DFT results

| Crystal | Symmetry | Case | Functional | N(E) within ~0.2 eV of E$_F$ [states/eV per atom] |
|---|---|---|---|---|
| kotulskite (PdTe) | P63/mmc | (11-20) surface, 10.4 Å film | r²SCAN | 0.561 |